Computed values

We ran r2SCAN+rVV10 on W2SeS2Te (No. 8) (-0.5% strain applied along the [001] axis) and found that its longest distance from W to its first shell of neighbours is 2.713 Å and its mean transverse strain is 0.071 %. When MoWTi2S2Se6 (No. 25) is calculated with r2SCAN+D3(BJ), the longest distance from W to its first shell of neighbours is 2.531 Å. We ran DFT (r2SCAN) on Ta3WCo2 (Fmm2) (+1.5% biaxial strain in the (001) plane) and found that its longest distance from W to its first shell of neighbours is 3.266 Å and its strain normal to the (001) plane is -1.514 %. When WMgS4 (No. 13) (ε_biax = -3% in the (100) plane) is calculated with DFT (r2SCAN), the longest distance from W to its first shell of neighbours is 2.544 Å and the strain normal to the (100) plane is 3.341 %. When B19 IrW (ε_biax = +0.8% in the (001) plane) is calculated with DFT (r2SCAN), the longest distance from W to its first shell of neighbours is 2.798 Å and the strain normal to the (001) plane is -0.502 %. When wolframite-type WNiO4 (ε_biax = +2% in the (001) plane) is calculated with hybrid DFT (HSE06) (remark: not the ground state), the longest distance from W to its first shell of neighbours is 2.139 Å and the strain normal to the (001) plane is -1.389 %. When PtPdW (No. 63) is calculated with DFT (r2SCAN), the longest distance from W to its first shell of neighbours is 2.797 Å. When MoPt2-type Pt2W (-0.75% strain applied along the [100] axis) is calculated with DFT (r2SCAN), the longest distance from W to its first shell of neighbours is 2.796 Å and the mean transverse strain is 0.210 %. When W5Ta (No. 65) (at 3 GPa) is calculated with DFT (r2SCAN), the longest distance from W to its first shell of neighbours is 2.762 Å and the change in volume is -0.978 %. When RuWV4 (No. 65) (ε_biax = -2% in the (001) plane) is calculated with DFT (r2SCAN), the longest distance from W to its first shell of neighbours is 2.621 Å and the strain normal to the (001) plane is 1.828 %. When MoW3S4O4 (No. 6) (-2% strain applied along the [100] axis) is calculated with r2SCAN+D3(BJ), the longest distance from W to its first shell of neighbours is 2.067 Å and the mean transverse strain is 0.524 %. We ran DFT (r2SCAN) on MoTa8W3 (No. 71) (at 4 GPa) and found that its longest distance from W to its first shell of neighbours is 2.824 Å and its change in volume is -1.630 %. We ran DFT (r2SCAN) on NiRuW2 (No. 25) (+2% strain applied along the [001] axis) and found that its longest distance from W to its first shell of neighbours is 2.826 Å and its mean transverse strain is -0.585 %. When Mo9W2Nb (No. 71) (ε_biax = -0.75% in the (010) plane) is calculated with DFT (r2SCAN), the longest distance from W to its first shell of neighbours is 2.757 Å and the strain normal to the (010) plane is 0.672 %. We ran DFT (r2SCAN) on Al3PtWTi (No. 38) (-3% strain applied along the [010] axis) and found that its longest distance from W to its first shell of neighbours is 3.042 Å and its mean transverse strain is 1.196 %.